{"compound": "(111) face of bare nickel", "system": "ordered monolayer of the alkyne C8H6 (R-C≡CH → RCC* + ½ H2, R = phenyl), 3.85 molecules per nm², 2 per cell", "method": "r2SCAN+rVV10 on rev-vdW-DF2 geometries", "remark": "not checked against measurements; uncertain by about 0.2 μB", "FM slab spin moment difference, coated minus uncoated [μB per molecule]": -1.5}